hydroxylated α-cristobalite SiO2(101) (single silanols, 4.9 OH/nm²), band of the bend of OH bonded to Si (the higher in wavenumber of 2 such; one mode per cell) at the reacting site before the step O-Ru(C5H5)* + HCOOH → O-Ru(O2CH)* + CpH (earlier: RuCp2 binds at O-H and loses Cp as CpH), simulation cell of 1.6 nm² by PBEsol (remark: such values missed their lab check in r2SCAN+rVV10) => harmonic frequency ω 1052 1/cm